Simulation summary

DFT-HSE06 predicts that the carbon-carbon pair (C_Ge–C_Ge) in Ge-I (overall spin moment 1 μB when the defect charge is -1, 0 μB when it is -2) (remark: the spin is unsure; the pair isn't bound at some charges; such barriers missed their lab check, and real ones can be far lower) has a classical electron capture barrier at charge -1 from the configuration coordinate diagram of 0.00 eV, an electron capture barrier from Marcus theory (initial charge state -1) of 0.00 eV and an activation barrier for capture of a hole at charge -2, Marcus model of 0.52 eV. HSE06 on r2SCAN geometries gives a Ga atom (bonded to 4 O; to 5 O without the defect; 3.85 Å from the defect) at an O vacancy (charge +2; the missing O was bonded to 2 In and 2 Zn; nearest metals In at 2.0 Å, In at 2.2 Å, Zn at 2.6 Å, Zn at 2.9 Å and Zn at 3.1 Å) in a-In–Ga–Zn–O with cation ratio In:Ga:Zn = 3:1:1 (remark: such values missed their lab check; a learned potential made the glass; includes a lasting rearrangement of the glass) a ⁷¹Ga quadrupolar coupling constant C_Q of -31.5 MHz. r2SCAN-D4/SMD//B3LYP-D4 with 12 explicit outer waters gives the aqueous equilibrium [Ba(H2O)9]²⁺ + HPO4²⁻ ⇌ [Ba(HPO4)(H2O)7] + 2 H2O (ligand, in any protonation state: phosphate) (remark: the same calculation in ωB97M-V/SMD missed its lab check; the method's mean absolute error on like measurements is 2.9 log units) a log K for binding at 25 °C of -2.4. r2SCAN+rVV10 predicts that the band of the skeletal bend at N bonded to two C and two Ir (mixed with the antisymmetric Ir-N stretch of N bonded to two C and two Ir; skeletal bend at Ir bonded to 9 Ir and N; the 2nd highest in wavenumber of 3 such; one mode per cell) at the reacting site before the step SiMe3* → SiMe2* + Me* (earlier: SiMe3(NMe2) dissociates at its bond to NMe2) on bare Ir(111) (1.0 nm² cell) (remark: such values missed their lab check in r2SCAN+rVV10) has a harmonic normal-mode frequency of 434 cm⁻¹ and an ω_harm (D in place of H) of 386 cm⁻¹. DFT-r2SCAN gives an O atom (bonded to 3 Ga; 3.22 Å from the defect) at an O vacancy (charge +2; the missing O was bonded to 2 In and 1 Ga; nearest metals In at 2.1 Å, In at 2.7 Å, Ga at 3.0 Å, Ga at 3.0 Å and Ga at 3.2 Å) in amorphous In-Ga-O with In:Ga = 1:1 (remark: not checked against measurements; a learned potential made the glass; includes a lasting rearrangement of the glass; without the cell's charged background, about 0.2 eV higher per unit of positive charge; with the core hole its sign may differ) an O 1s XPS binding energy shift (initial-state approximation) referenced to the mean of all O sites in the defect-free film of 0.25 eV and an O 1s binding energy shift without final-state effects, relative to the same atom in the absence of the defect of -0.09 eV. DFT-PBEsol predicts that the 180° domain wall on (010) in polar orthorhombic (Pca21) HfO2 (with the tetragonal pattern reversed and the polar layers in register, which is locally Pbca, strained across the polar axis by 0% along a and -3% along b) (remark: not checked against measurements) has a domain-wall migration barrier for a one-step shift of the whole wall, with O staying in its cation tetrahedron of 595.5 mJ/m² and a ΔP across the domain wall with O confined to its cation tetrahedron of 119.1 μC cm⁻². PBE0-D3(BJ)//ωB97X-D3(BJ) predicts that the oxidative addition RuCl2(CO)2(g) + HI(g) → RuHCl2I(CO)2(g) (remark: the same calculation in ωB97M-V missed its lab check on activation energies; one step's saddle wasn't found in DFT) has an enthalpy change at 298 K from the separated reactants to the singlet activated complex of step 1 of 2 of 68.0 kJ mol⁻¹. DFT-PBEsol predicts that TiO2 in the rutile structure with Ti partially replaced by Sc and P (1 and 1, respectively, in 16 formula units) (energetically preferred among the configurations studied, no residual stress, space group No. 8 (Cm), a ≤ b (ideal rutile host axes), monodomain at 0 K with strain held fixed) (remark: the same calculation in r2SCAN+rVV10 missed its lab check; functionals disagree on whether it's polar; the cell is polar, so this may be a frozen ferroelectric's response; undoped rutile TiO2 comes out much too soft) has an avg. static dielectric constant κ of 245, an a-axis static dielectric constant of 177, a static κ along the b axis of 177 and a zero-frequency relative permittivity for E ∥ c of 379. HSE06-D3(BJ)//r2SCAN+rVV10 with a ωB97M-V cluster correction gives the reaction In-O-H* + AlMe3 → In-O-AlMe2* + CH4 (next cycle's ligand exchange; following O-H* + InMe3 → O-InMe2* + CH4 and then O-InMe2* + H2O → O-InMe(OH)* + CH4 and then O-InMe(OH)* + H2O → O-In(OH)2* + CH4; the grafted In is bonded to one O and one OH of the surface) on hydroxylated α-cristobalite SiO2(101) (single silanols, 4.9 OH/nm²) (1.63 nm² supercell) (remark: not checked against measurements; the starting surface has a lower form) an E_ads before reaction (negative = bound) of -1.87 eV, a ΔE from infinitely separated reactants to infinitely separated products of -2.23 eV, a reaction energy from isolated reactants to adsorbed products (before desorption) of -2.45 eV and a ΔE_des (gaseous product) of 0.22 eV. RPBE ΔSCF on r2SCAN+rVV10 geometries predicts that a C atom (bonded to F and 2 C; one of 2 alike) of intact adsorbed hexafluorobutadiene on uncovered (111) face of aluminum (coverage = 0.91/nm2) (remark: its lab check passed, but had no case like this; at best metastable, as a reacted form is lower) has a C 1s core-level binding energy relative to EF (calibrated against one experimental peak) of 286.17 eV. DFT-r2SCAN gives a Zn atom (bonded to 4 O; 3.25 Å from the defect) at an O vacancy (charge +2; the missing O was bonded to 1 Ga and 2 Zn; nearest metals Zn at 2.4 Å, Ga at 2.4 Å, Zn at 3.0 Å, Zn at 3.2 Å and Zn at 3.5 Å) in amorphous Ga-Zn-O with Ga:Zn = 1:2 (remark: such values missed their lab check; a learned potential made the glass) a C_Q(⁶⁷Zn) of 17.2 MHz and an electric field gradient asymmetry parameter of 0.52. r2SCAN on PBEsol geometries predicts that randomly placed Nb atoms on Rh sites in Rh (Fm-3m) (2.9 per 100 lattice sites) has a rough proportion of the projected density of states (PDOS) at the Fermi energy due to rhodium of 99 % and a rough proportion of the projected density of states (PDOS) at the Fermi energy due to niobium of 1 %.